Simulation summary

PBE predicts that Co3 Fe1 Ni3 Ru1 (P-4m2, No. 115) (uniaxial strain ∥ [100]: +1%) has a net magnetic moment μ of 1.29 μB/atom. PBE predicts that Al1 In1 Pt1 (F-43m, No. 216) has an average DOS within approximately ±0.2 eV of the Fermi level of 0.390 states/eV per atom and a ⟨vF⟩ of 10.74 10⁵ m/s. PBE+U gives Co1 Dy5 Eu3 Ga3 (P6₃mc, No. 186) a formation enthalpy of -0.23 eV per atom. r2SCAN+rVV10 predicts that Mo1 Nb1 S8 W2 (Pmm2, No. 25) (-1% (010) biaxial strain) has an average DOS within approximately ±0.4 eV of the Fermi level of 0.219 states/eV per atom.